Simulation summary

crystal; space group; system; method; result
MgHgZn2Te4; I-42m; -; GGA-PBEsol; "hole conductivity effective mass (directional harmonic mean) 0.190 m_e; G_VRH 17.10 GPa; Young's modulus (Voigt–Reuss–Hill average) 45.42 GPa; second-order elastic constant C11 56.99 GPa; second-order elastic constant C12 36.25 GPa"
indium aluminum oxide (InAlO3); R3m; +1.5% axial strain along [11-20] at fixed cross-section; DD-PBE0; computed band gap Eg 4.45 eV